Simulation summary

[PET-MAD-S 1.6 (machine-learned potential)] trigonal Zn3Cd3SeTe5 (#156): energy of formation = -0.58 eV/atom
[LDA] orthorhombic SiGeS2Se2 (#74): energy of formation = -0.42 eV/atom
[GGA-PBEsol] tetragonal Li2ScBS4 (#82): energy of formation = -1.17 eV/atom
[SOGGA] tetragonal ordered Ba0.5Ca0.5Si2 (#119): energy of formation = -0.43 eV/atom